First-principles data

compound & symmetry & functional & formation energy [eV per atom] \\
\hline
BiK$_3$As$_6$Se$_{12}$ & P$\bar{3}$, trigonal & DFT (PBEsol) & -0.41 \\